With r2SCAN+U, we obtain for W2BaO6 (space group C2/m) a formation enthalpy of -2.47 eV/atom.